Computed values

According to DFT-PBE, H3LuO3 (No. 173) (ε_biax = -1.5% in the (11-20) plane) has a me* of 0.46 mₑ.

According to GW (G0W0@PBE), In3BN4 (P3m1) has a calculated min. direct gap of 0.704 eV.